First-principles data

r2SCAN gives TaW2Mo3 [I4/mmm] a density of electronic states g(E) within roughly 0.4 eV on either side of the Fermi level of 0.431 states/eV per atom.
PBEsol gives neodymium aluminum silicide (NdAlSi2) [#164] (biaxial ε∥ = +1.6%, (0001) plane) a density of electronic states g(E) within roughly 0.2 eV on either side of the Fermi level of 1.626 states/eV per atom, a spin polarization ratio near the Fermi energy of 79.74 %, a maximum local spin moment of 3.203 μB, a strain energy of 5.036 meV per atom and an avg. in-plane stress (+ = tension) of 2.426 GPa.
PBEsol gives IrAgCu2Ga4 [P3m1] a formation enthalpy of -0.2 eV/atom.
PET-OMAD-S (machine-learned potential) gives scandium molybdenum oxide (Sc6MoO12) [#148] a cell volume per atom of 11 Å^3/atom.